Calculated properties

| Compound | Space group | Functional | Hill-averaged shear modulus G_H [GPa] | Young's modulus (Voigt–Reuss–Hill average) [GPa] | C11 [GPa] | C12 [GPa] | C13 [GPa] | C33 [GPa] |
|---|---|---|---|---|---|---|---|---|
| LiYbGa | P-6m2, #187 | MACE-MPA-0 (machine-learned potential) | 16.39 | 41.85 | 54.78 | 19.48 | 19.24 | 55.99 |